Calculated properties

compound, space group, case, method, remark, result
1T-hafnium disulfide, -, Pd atom occupying a Hf lattice site, G0W0 from r2SCAN + r2SCAN+rVV10 relaxation energies, less sure for a partly filled d or f shell; a lower state may be missing; not converged with the cell's size; not checked against measurements, transition level above valence band (0/-1) 1.30 eV
O at an interstitial site in amorphous Ga-Zn oxide (Ga:Zn = 1:2 at. ratio), -, "at a site where it rests at charge 0 as a peroxide ion, with O bonded to Ga at 1.86 Å, Zn at 2.09 Å, and O bonded to Zn at 1.91 Å, Zn at 2.12 Å", r2SCAN, "a learned potential made the glass; not checked against measurements, and a related check on crystals missed; a single hole may be bound too weakly; one site in one model; includes a lasting rearrangement of the glass; a lower form of another sort isn't counted", transition level below conduction band (0/-1) 1.00 eV; transition level below conduction band (-1/-2) 1.35 eV; transition level above valence band (0/-1) 0.56 eV; transition level above valence band (-1/-2) 0.20 eV
adsorbate-free W(110), -, "band of the Si-C stretch of CH3 bonded to Si (one mode per cell) at the reacting site after the step SiMe3(NMe2) → SiMe3* + NMe2*, 1.1 nm² cell", PBEsol, not checked against measurements; the product may have lower forms, "infrared intensity (per cell, field normal to the surface) 1.5 km/mol"
aqueous oxidation of the Si-B bond of SiH2(OH)-BH3⁻ (a cluster model of boron-doped silicon) by H2O2 with NH3, -, "3 further explicit waters, etchant at 1 mol/L, its parts already together, one-step oxidation", DLPNO-CCSD(T)/CBS//B3LYP-D4 plus ωB97M-V/SMD solvation, this method missed its lab check, "Gibbs energy barrier at 25 °C (largest rise from the reactants or any minimum reached first) 99.0 kJ/mol; log10 of the Eyring rate per bond in s⁻¹ (25 °C, 1 mol/L of preassociated etchant) -4.6"
reaction Mo(PhEt)2* → Mo(PhEt)* + PhEt* on Mo(321) precovered with 5.4 CO per nm², -, "1.67 nm² cell, PhEt: ethylbenzene", optB88-vdW//rev-vdW-DF2, "the same calculation in rev-vdW-DF2 missed its lab check on clean surfaces' barriers; an adsorbate's ring lies on the surface, and has nearly left its metal", activation barrier from the adsorbed reactant 0.36 eV
amorphous Ga-Zn oxide (Ga:Zn = 1:5), -, "O atom (bonded to 4 Zn; 3.20 Å from the defect) at an O vacancy (charge 0; the missing O was bonded to 1 Ga and 3 Zn; nearest metals Zn at 1.6 Å, Ga at 1.6 Å, Zn at 2.4 Å, Zn at 2.4 Å and Ga at 3.2 Å)", HSE06 on r2SCAN geometries, such values missed their lab check; a learned potential made the glass, quadrupole coupling C_Q of ¹⁷O -2.06 MHz
In-Zn-O in the amorphous phase (In:Zn at. ratio 2:1), -, "O atom (bonded to 3 In; 1.95 Å from the defect) at interstitial H (charge +1; as a hydroxyl; nearest metals In at 2.7 Å, In at 2.8 Å, Zn at 2.8 Å, In at 2.9 Å and In at 3.1 Å)", LAK on r2SCAN geometries, such values missed their lab check; a learned potential made the glass, quadrupole coupling C_Q of ¹⁷O 2.55 MHz
F on O's site in amorphous In-Ga oxide (In:Ga = 1:2), -, mean over sites, r2SCAN + transition-state theory, a learned potential made the glass; not checked against measurements; a lower hop is often missed; one hop doesn't show how mobile it is, "log10 of the lowest-barrier hop's rate per second (charge +1, F moves to another place, at 100 °C) -10.4; log10 of the lowest-barrier hop's rate per second (charge +1, F moves to another place, at 250 °C) -3.6; log10 of the lowest-barrier hop's rate per second (charge +1, F moves to another place, at 400 °C) 0.1"
short-circuited Ag(111)/wurtzite Ga0.67Sc0.33N(0001)/Ag(111) capacitor, -, "8 cation planes thick, ordered alloy with zigzag chains of the rarer cation, fcc Ag strained to fit the film, abrupt single-domain model, planes counted from the interface that the polarization points away from", r2SCAN+rVV10, not checked against measurements, density of states at the Fermi level in cation plane 7 0.0090 per eV per cation; density of states at the Fermi level in cation plane 8 0.045 per eV per cation
a 5-atom Re cluster on bare RuAl(110), -, unreacted with the surface, r2SCAN+rVV10, this method missed its lab check; the slab's magnetism may be an artefact, energy of the heaped or upright form less the flat-lying form 0.25 eV
(-111) HfF4, -, "reaction Hf* + F* + Zn(C2H5)2(g) → Hf(C2H5)* + ZnF(C2H5)(g) at a top Hf atom (originally bonded to 6 F), 1.78 nm² cell", r2SCAN+rVV10, not checked against measurements, reaction energy of the ligand's uptake 1.04 eV
subsurface F_i at the Si/Ti-terminated C54-TiSi2(131) surface, -, "axes a < b < c, the most weakly bound atom of an adsorbed layer of 9.5 F atoms/nm² (7 per cell), with the others left on the surface, most stable site 2.15 to 4.3 Å deep", rev-vdW-DF2, "this method missed its lab check on pure metals; metastable, as a structure with a displaced host atom lies lower; reference state: metastable, as a structure with a displaced host atom lies lower", energy relative to F on the surface 3.21 eV
pre-reaction complex of the gas-phase protolysis HfF4 + HN(CH3)2 → Hf(N(CH3)2)F3 + HF, -, singlet, r2SCAN-D4//ωB97X-D3(BJ), not checked against measurements, enthalpy at 298 K relative to the separated reactants -115.4 kJ/mol
In-Zn-O in the amorphous phase (In:Zn at. ratio 1:2), -, "O atom (bonded to 4 Zn; 3.30 Å from the defect) at an O vacancy (charge +2; the missing O was bonded to 1 In and 3 Zn; nearest metals Zn at 1.8 Å, In at 2.5 Å, Zn at 2.5 Å, Zn at 2.6 Å and In at 3.3 Å)", LAK on r2SCAN geometries, "such values missed their lab check; a learned potential made the glass; includes a lasting rearrangement of the glass; the sign means little, as η is near 1", quadrupole coupling C_Q of ¹⁷O 1.78 MHz
bare Al(111), -, "N atom (bonded to 2 C and Zr, and to Al of the surface; one of 2 alike) of intact adsorbed Zr(NMe2)4, coverage 0.91 per nm²", PBEsol ΔSCF on r2SCAN+rVV10 geometries, "its lab check passed, but had no case like this", "core-level N 1s binding energy (from the Fermi level, calibrated to one measured line) 398.77 eV"
wurtzite zinc oxide, P63mc, "complex of an Ag atom occupying a Zn lattice site and a Zn monovacancy, net spin 1 μB at charge 0 and 0 μB at charge -1", DD-r2SCAN, "a lower electronic state was found; from an extrapolated curve; such barriers missed their lab check, and real ones can be far lower", classical capture barrier from the configuration-coordinate curves (hole capture at charge -1) 0.08 eV
monoclinic hafnium oxide, P21/c, "complex of a C atom occupying an O lattice site and a Ca atom occupying a Hf lattice site, in its lowest form at each charge", r2SCAN, the supercell may bias an open shell's anisotropy; not checked against measurements, "lowest principal value of the elastic dipole (positive if it expands the crystal) (charge -1, Fermi level at the valence band top) 6.8 eV; middle principal value of the elastic dipole (positive if it expands the crystal) (charge -1, Fermi level at the valence band top) 14.9 eV; highest principal value of the elastic dipole (positive if it expands the crystal) (charge -1, Fermi level at the valence band top) 23.3 eV"
HfZrO4, Pc, "C on O's site, on the O site with 1 Hf + 2 Zr neighbours at a mean 2.11 Å, net spin 1 μB at charge +1 and 0 μB at charge 0, in a metastable form at charge +1", HSE06 + one-dimensional multiphonon theory, "one charge is never the lowest (negative U); other routes probably dominate; depends on where the coupling is taken; such values missed their lab check badly, and real capture can be far faster", direct multiphonon capture cross-section at 300 K (electron capture at charge +1) 1.2e-19 cm²; direct multiphonon capture cross-section at 150 K (electron capture at charge +1) 2.8e-20 cm²; direct multiphonon capture cross-section at 450 K (electron capture at charge +1) 7e-19 cm²; direct multiphonon capture coefficient at 300 K (electron capture at charge +1) 1e-12 cm³/s; activation energy of the capture cross-section near 300 K (electron capture at charge +1) 0.09 eV
a-In–Ga–Zn–O with cation ratio In:Ga:Zn = 3:2:1, -, "In atom (neighbours O at 2.00, 2.03, 2.11 and 2.14 Å; nearest metal In at 3.24 Å; 3.63 Å from the defect) at interstitial H (charge +1; as a hydroxyl; nearest metals Ga at 2.4 Å, Zn at 2.5 Å, Ga at 2.8 Å, Zn at 2.9 Å and Ga at 3.1 Å)", LAK on r2SCAN geometries, "such values missed their lab check, which had only other elements; a learned potential made the glass; the sign means little, as η is near 1", quadrupole coupling C_Q of ¹¹⁵In 403 MHz; field-gradient asymmetry η 0.99
a-In–Ga–Zn–O with cation ratio In:Ga:Zn = 10:1:1, -, "O atom (bonded to 3 In at 2.14 to 2.21 Å), defect-free, quenched sample 7", r2SCAN with semicore states, such values missed their lab check; a learned potential made the glass, quadrupole coupling C_Q of ¹⁷O 2.37 MHz
gaseous Zr(OMe)4(OMe2), -, name: (dimethyl ether)tetramethoxozirconium, ωB97X-D3(BJ), -, Hirshfeld charge on the Zr atom 0.77 e; least positive Hirshfeld charge on one methoxo ligand -0.26 e; most positive Hirshfeld charge on one methoxo ligand -0.22 e; Hirshfeld charge on the dimethyl ether ligand 0.20 e
Zn2SnO4 (P4122) with 6.25% Mo substitution for Zn (1.5×10²¹ cm⁻³), -, "periodic array of neutral dopants, site beside 6 O, at the undoped r2SCAN lattice, no spin-orbit coupling", LAK on r2SCAN geometries, not checked against measurements, Fermi level above the conduction band edge (undoped host with as many electrons in jellium) 1.366 eV
In-Zn-O in the amorphous phase (In:Zn at. ratio 5:1), -, "In atom (bonded to 5 O; 2.91 Å from the defect) at interstitial H (charge -1; as a hydroxyl; nearest metals In at 2.5 Å, In at 2.6 Å, In at 2.6 Å, In at 2.8 Å and In at 2.9 Å)", LAK on r2SCAN geometries, "such values missed their lab check, which had only other elements; a learned potential made the glass; it may ionize in a larger cell; metals trap two of the electrons, and in HSE06 such forms are almost never as stable as charge +1", quadrupole coupling C_Q of ¹¹⁵In 196 MHz
Ni(CH2CHCH2)2* → Ni(CH2CHCH2)(CH2CCH2)* + H* over Si-terminated NiSi2(111) in the presence of 5.2 CH3 per nm², -, 1.15 nm² cell, harmonic transition-state theory on rev-vdW-DF2, "this method missed its lab check on clean surfaces' barriers; the surface itself rearranges; may be too fast, as any rise to the separated fragments isn't counted", "log10 of the forward rate constant in s⁻¹ (200 °C) -2.8; log10 of the forward rate constant in s⁻¹ (300 °C) -0.1; log10 of the forward rate constant in s⁻¹ (400 °C) 1.9; log10 of the reaction probability per collision from the gas (300 °C, if the layer doesn't block it) -5.5"